Simulation summary

## hexagonal La2O3, -3% biaxial strain in the (0001) plane
r2SCAN results
ε(0): 23
experimental value: unstrained La2O3 (P-3m1): static permittivity 30 (approximate)

## hexagonal ordered AlSe0.5S0.5 (P-6m2, No. 187), on the lattice of Ga2SeS
HSE06@PBE results
calculated energy gap: 1.8 eV